Calculated properties

Q: What does r2SCAN+rVV10 give for a lone Ti adatom on H/Si(111) with every first-layer Si atom bearing one H (reacted surface configurations included) (remark: this method missed its lab check; it reacts with the surface, and a lower structure may well be missing)?
A: The adatom binding energy Eb, free-atom reference (positive = bound) is 2.43 eV.